VMoMnFeAl (space group R3m), (11-20) surface, 4.1 Å film by LDA (remark: doubtful: it includes the strain energy of another functional's geometry) → surface energy 2.96 J/m2
(100) sodium trifluorocuprate surface (space group Pnma), 5.6 Å thin film by PET-OMat-S (machine-learned potential) → surface energy 0.26 J/m2
(100) β-TiCu4 surface, 6.7 Å thin film by r2SCAN+D3(BJ) → surface energy 2.46 J/m2
alpha-Rb2Te (space group Pnma), (010) surface, 11.0 Å film by PET-OMat-S (machine-learned potential) → surface energy 0.18 J/m2
Ti2Pt3Cu3 (space group R32), (10-10) surface, 8.1 Å film by PET-OMat-S (machine-learned potential) → surface energy 1.75 J/m2
(001) CaMgGe surface (space group Pnma), 8.3 Å thin film by PET-OMat-S+D3(BJ) (machine-learned potential) → surface energy 1.06 J/m2
Co2NiAg (space group P4mm), (110) surface, 5.5 Å film by r²SCAN (remark: doubtful: it includes the strain energy of another functional's geometry) → surface energy 1.78 J/m2
(11-20) InGaAl3P5 surface (space group R3m), 5.9 Å thin film by LAK (remark: doubtful: it includes the strain energy of another functional's geometry) → surface energy 0.98 J/m2
Tl2CO3 (space group C2/m), (001) surface, 6.4 Å film by GGA-PBEsol → surface energy 0.11 J/m2
(100) KLiCrO4 surface (space group I-4), 5.5 Å thin film by HSE → surface energy 0.15 J/m2
(110) Hf2AgCu surface (space group P4mm), 9.4 Å thin film by r2SCAN+SOC (remark: doubtful: it includes the strain energy of another functional's geometry) → surface energy 1.84 J/m2
(100) MgMnGe surface (space group P4/nmm), 5.7 Å thin film by r²SCAN (remark: doubtful: it includes the strain energy of another functional's geometry) → surface energy 1.24 J/m2
(001) germanium oxide surface (space group Pnma), 12.2 Å thin film by r²SCAN → surface energy 1.63 J/m2
InSn3 (space group I4/mmm), (100) surface, 4.7 Å film by r²SCAN → surface energy 0.26 J/m2
(110) GeSiC surface (space group I4_1md), 14.2 Å thin film by GGA-PBEsol → surface energy 1.29 J/m2
(010) TiWO5 surface (space group Cm), 5.7 Å thin film by r²SCAN → surface energy 0.74 J/m2
(110) MoPt2Si2Ge surface (space group Pmc2_1), 9.8 Å thin film by r²SCAN → surface energy 1.89 J/m2
caesium hexafluoroplatinate(IV) (space group P-3m1), (11-20) slab, 12.4 Å thin film by r²SCAN → surface energy 0.34 J/m2
(10-10) Y6MnAs2 surface (space group P-62m), 13.5 Å thin film by HSE (remark: doubtful: it includes the strain energy of another functional's geometry) → surface energy 0.84 J/m2
HCoO2 (space group R-3m), (10-10) surface, 4.1 Å film by r2SCAN+rVV10 → surface energy 2.64 J/m2
Ir4InSe8 (space group F-43m), (001) surface, 5.3 Å film by r²SCAN → surface energy 0.51 J/m2
(100) PuSbTe surface (space group P4/nmm), 4.3 Å thin film by PET-OMat-S (machine-learned potential) → surface energy 0.48 J/m2
(010) Ga2AlAsSe3 surface (space group Cm), 5.8 Å thin film by r²SCAN (remark: doubtful: the cell's symmetry or starting geometry may have kept it from a lower structure) → surface energy 0.56 J/m2
KTlSe2 (space group I4/mcm), (101) surface, 13.2 Å film by HSE → surface energy 0.31 J/m2
(010) Sc5Bi surface (space group Cmmm), 13.9 Å thin film by HISS (remark: doubtful: it includes the strain energy of another functional's geometry) → surface energy 1.49 J/m2
Nb4CoAs (space group P4/mcc), (101) surface, 3.9 Å film by SevenNet-l3i5 (machine-learned potential) → surface energy 1.59 J/m2
(010) Sr2CaAu surface (space group Pnma), 10.3 Å thin film by r2SCAN+D3(BJ) → surface energy 0.53 J/m2
(11-20) W2MoCrN4 surface (space group P-6m2), 4.2 Å thin film by r2SCAN+rVV10 → surface energy 2.82 J/m2
RbLiPbCl6 (space group P312), (11-20) surface, 6.6 Å film by r²SCAN → surface energy 0.09 J/m2
(001) HfW2TiO8 surface (space group Immm), 10.3 Å thin film by GGA-PBEsol (remark: doubtful: this method may have relaxed the cell to another structure than the given one) → surface energy 1.20 J/m2
SrPdZnGa2 (space group I-4m2), (100) surface, 4.4 Å film by HISS (remark: doubtful: it includes the strain energy of another functional's geometry) → surface energy 0.88 J/m2
(11-20) BaCuZn2 surface (space group R3m), 8.6 Å thin film by PET-OMat-S (machine-learned potential) → surface energy 0.60 J/m2